Computed values

CdHgC2N4 (R-3m), 2 + 2 superlattice; DFT-PBEsol; CBM effective mass 0.82 m_e
SrNaSb (F-43m); hybrid DFT (HSE06); CBM effective mass 0.19 m_e
ordered Ba0.5Sr0.5SnN2 (I-4), 1 + 1 superlattice; hybrid DFT (HSE06); CBM effective mass 0.27 m_e
tin(IV) sulfide (I-42d); DFT-PBEsol; CBM effective mass 0.29 m_e